Computed values

According to r2SCAN meta-GGA, tetragonal P2Rh2Y [I4/mmm, no. 139] has an E_form of -1.19 eV/atom.
At the r2SCAN+rVV10 level, monoclinic HLaMn2O6 [Cm, no. 8] shows an average volume per atom of 11.0 Å3/atom.
According to DFT (PBE), rhombohedral B15Mo4Ti [R3m, no. 160] has an E_form of -0.33 eV/atom.
According to r2SCAN meta-GGA, monoclinic AlB12C2 [Cm, no. 8] has an E_form of -0.11 eV/atom.
According to r2SCAN+rVV10, tetragonal As2Sb2ThU [I4/mmm, no. 139] has a magnetic moment per atom of 0.00 Bohr magnetons per atom.
According to r2SCAN meta-GGA, LiYb2ZnIn2 [P-6m2] has a magnetic moment per atom of 0.00 Bohr magnetons per atom.
According to r2SCAN meta-GGA, FeRhO2(OH)2 [P21/c] has a magnetic moment per atom of 0.00 Bohr magnetons per atom.
According to HSE06 hybrid DFT, rhombohedral BiLi3 [R-3m, no. 166] has a computed band gap of 0.99 eV. Experimentally, BiLi3 (Fm-3m) has a band gap of 0.7 eV (thermal gap).
According to HSE06 hybrid DFT, trigonal Cd4ClI5 [P3m1, no. 156] has a computed band gap of 2.65 eV.
At the r2SCAN meta-GGA level, tetragonal AgCuF3 [I4/mcm, no. 140] shows an E_form of -1.55 eV/atom.
According to r2SCAN meta-GGA, triclinic Mn3O10P2 [P-1, no. 2] has a crystal density of 3.95 g/cm^3, a formation energy with respect to competing phases of 64 meV per atom and a crystal binding energy relative to isolated atoms of 5.16 eV/atom.
At the r2SCAN meta-GGA level, trigonal HgLiNaS2 [P3m1, no. 156] shows a crystal density of 4.72 g/cm^3.
According to HSE06 hybrid DFT, orthorhombic O2PtRb2 [Immm, no. 71] has a computed band gap of 3.19 eV.
According to r2SCAN meta-GGA, tetragonal AlPd2Zn [P4/mmm, no. 123] has an E_form of -0.75 eV/atom.
At the r2SCAN meta-GGA level, hexagonal Bi3Sm5 [P6_3/mcm, no. 193] shows an E_form of -0.93 eV/atom.
According to r2SCAN meta-GGA, monoclinic Sn [C2/m, no. 12] has a crystal density of 5.70 g/cm^3, a formation energy with respect to competing phases of 49 meV per atom, a crystal binding energy relative to isolated atoms of 3.21 eV/atom and a total DOS at the Fermi energy of 0.11 per eV per atom. Experimentally, Sn (I41/amd) has a cohesive energy of 3.12 eV per atom (0 K). Experimentally, Sn (β (white, body-centred tetragonal), I41/amd) has a density of 7.29 g/cm³.